Simulation summary

Task: estimate the scalar-relativistic ωB97M-V result for an isolated pair of neutral Ag and Cs atoms (lowest electronic state found, spin-unrestricted) (remark: unlike r2SCAN's).
Answer: N↑ − N↓ at 0.6 Å separation 4

Q: What does rev-vdW-DF2//r²SCAN+rVV10 give for ZrCp(NMe2)3 adsorbed on β-Si3N4(0001) with 6.0 OH and 6.0 NH per nm² (coverage 0.67 per nm², intact) (remark: not checked against measurements; the surface is metastable, as it has a lower form; at best metastable, as a reacted form is lower in r2SCAN+rVV10)?
A: The energy of adsorption, negative when adsorption is favorable is -0.61 eV.